Calculated properties

HSE06 on r2SCAN+rVV10 geometries gives a Pca2_1 HfO$_2$ (110) slab in vacuum (8 cation layers) ([001] polar axis, nitrogen replacing surface oxygen, 1 × (2 N for 3 O) per face per 36 Å²) (remark: not checked against measurements; the k-mesh can miss a band edge) an ionization energy averaged over both surfaces of 5.89 eV, a mean electron affinity of the two faces of 1.35 eV and a calculated bandgap energy (counting any surface states) of 4.54 eV. one-shot HSE06 on r2SCAN+rVV10 orbitals and geometries gives a vacuum-separated Hf$_{0.5}$Zr$_{0.5}$O$_2$ ($\bar{1}$11) slab containing 5 cation layers and constructed from the monoclinic structure (space group P21/c) (Hf and Zr on alternating planes, each surface covered with 3 NH$_3$ per 44 Å² cell) (remark: this method missed its lab check; sensitive to the arrangement of H; the k-mesh can miss a band edge) an E$_{vac}$ − E$_{VBM}$(bulk) on the side with the higher vacuum level of 5.29 eV and a bulk-based ionization potential (IP) of the surface with lower E$_{vac}$ of 5.27 eV. HSE06 on r2SCAN+rVV10 geometries predicts that an unsupported 4-cation-layer slab model of the rutile (P42/mnm) TiO$_2$ (110) surface (under +2% biaxial strain, clean surfaces) (remark: this method missed its lab check; the k-mesh can miss a band edge) has an IP (bulk VBM, average of both sides) of 7.92 eV. one-shot HSE06 on r2SCAN+rVV10 orbitals and geometries predicts that an unsupported 4-cation-layer slab model of the rutile (P42/mnm) GeO$_2$ (110) surface (relaxed in-plane lattice parameters, as-cut surface areas, clean surfaces) (remark: not checked against measurements; the k-mesh can miss a band edge) has an ionization energy averaged over both surfaces of 9.23 eV, a mean electron affinity of the two faces of 5.62 eV and a calculated bandgap energy (counting any surface states) of 3.60 eV. one-shot HSE06 on r2SCAN+rVV10 orbitals and geometries gives a freestanding (11$\bar{2}$0)-oriented α-Al$_2$O$_3$ (corundum structure, R$\bar{3}$c) film 6 cation layers thick (top and bottom surfaces each with 2 HF added per 36 Å², Miller indices of the 4.8 × 4.8 × 13.0 Å cell) (remark: this method missed its lab check; sensitive to the arrangement of H; the k-mesh can miss a band edge) an IP (bulk VBM, average of both sides) of 8.88 eV. one-shot HSE06 on r2SCAN+rVV10 orbitals and geometries predicts that a free-standing (10-11) film of 3 cation layers cut from hexagonal (P-3m1) La2O3 (pristine surface, indexed using lattice parameters 3.9, 3.9 and 6.1 Å) (remark: not checked against measurements; the film left that phase as it relaxed, and what it became depends on the search; the k-mesh can miss a band edge) has a surface ionization potential on the side where the vacuum level lies higher of 3.78 eV, an ionisation potential referenced to the lower of the two faces' vacuum levels of 2.99 eV, an electron affinity of the surface with the higher vacuum level of 1.74 eV, an electron affinity E$_{ea}$ of the termination with the lower vacuum energy of 0.96 eV and a calculated bandgap energy (counting any surface states) of 2.04 eV. HSE06 on r2SCAN+rVV10 geometries predicts that a free-standing (110) film of 8 cation layers cut from polar orthorhombic (Pca21) ZrO2 (polar axis c, with 1 × (3 O replaced by 2 N) on each face per 37 Å² cell) (remark: this method missed its lab check; the k-mesh can miss a band edge) has an IP (bulk VBM, average of both sides) of 6.58 eV. one-shot HSE06 on r2SCAN+rVV10 orbitals and geometries gives a free-standing (001) film of 6 cation layers cut from polar orthorhombic (Pca21) HfO2 (polar axis c, 1×2 cell, with 2 × (OH⁻ added on the positive face and H⁺ added on the negative face), doped with 1 Ti for Hf per 52 Å² cell, dopants in the middle layers) (remark: not checked against measurements; sensitive to the arrangement of H; the k-mesh can miss a band edge) an ionization potential of the positively poled surface of 7.61 eV, an E$_{vac}$ − E$_{VBM}$ at the negative polar surface of 6.53 eV, an EA (positive polar face) of 2.38 eV, an EA (negative polar face) of 1.31 eV and a calculated bandgap energy (counting any surface states) of 5.23 eV. one-shot HSE06 on r2SCAN+rVV10 orbitals and geometries predicts that a vacuum-separated HfO$_2$ ($\bar{1}$11) slab containing 6 cation layers and constructed from the monoclinic structure (space group P21/c) (adsorbate-free, 1 Mg substituted for Hf and 1 O removed per 44 Å² cell, Mg at surface cation sites) (remark: not checked against measurements; the k-mesh can miss a band edge) has an IP (surface near the dopants) of 7.30 eV, an IP (far surface) of 7.60 eV, an electron affinity E$_{ea}$ of the film face nearer the dopant atoms of 1.89 eV, a depth of the conduction band minimum below the vacuum level of the far face of 2.18 eV and a calculated bandgap energy (counting any surface states) of 5.41 eV. one-shot HSE06 on r2SCAN+rVV10 orbitals and geometries gives a wurtzite ZnO (10$\bar{1}$0) slab model (space group P63mc, 5 cation layers, no substrate) (clean surface) (remark: this method missed its lab check; the k-mesh can miss a band edge) an IP (bulk VBM, average of both sides) of 7.33 eV. HSE06 on r2SCAN+rVV10 geometries gives a free-standing (100) film of 5 cation layers cut from rock salt (Fm-3m) GaN (bare) (remark: not checked against measurements; the k-mesh can miss a band edge) an ionization energy averaged over both surfaces of 5.11 eV, a mean electron affinity of the two faces of 4.03 eV and a calculated bandgap energy (counting any surface states) of 1.08 eV. HSE06 on r2SCAN+rVV10 geometries predicts that a freestanding (110) film of cubic-phase CeO$_2$ (fluorite, space group Fm-3m) with a thickness of 8 cation layers (NH-for-O exchange at a coverage of 2 per 42 Å² on each surface) (remark: not checked against measurements; sensitive to the arrangement of H; the k-mesh can miss a band edge) has an ionization energy averaged over both surfaces of 5.02 eV, a mean electron affinity of the two faces of 2.68 eV and a calculated bandgap energy (counting any surface states) of 2.34 eV.